First-principles data

ScAl3 (Pm-3m), suspended 1.3 nm diameter [100]-oriented nanowire, 32 atoms/cell, cell formula Al24Sc8 by PBEsol on rescaled r2SCAN geometries (remark: not checked against measurements) => energy ΔE above the bulk crystalline phase (T = 0 K) 0.560 eV atom⁻¹, excess energy normalized by the nominal surface area at 0 K 1.73 J/m^2
Ir (Fm-3m), suspended 0.65 nm diameter [100]-oriented nanowire, 9-atom repeat unit by RPBE on rescaled r2SCAN geometries (remark: not checked against measurements) => energy ΔE above the bulk crystalline phase (T = 0 K) 1.657 eV atom⁻¹, excess energy normalized by the nominal surface area at 0 K 2.97 J/m^2
AlRh (Pm-3m), suspended 1.46 nm diameter [100]-oriented nanowire, 38 atoms/cell, cell formula Al19Rh19 by RPBE on rescaled r2SCAN geometries (remark: not checked against measurements) => energy ΔE above the bulk crystalline phase (T = 0 K) 0.458 eV atom⁻¹, excess energy normalized by the nominal surface area at 0 K 1.98 J/m^2
Ru (P63/mmc), free-standing 0.61 nm diameter [10-10] nanowire, 10 atoms per repeat by RPBE on rescaled r2SCAN geometries (remark: not checked against measurements) => energy ΔE above the bulk crystalline phase (T = 0 K) 1.627 eV atom⁻¹, excess energy normalized by the nominal surface area at 0 K 2.86 J/m^2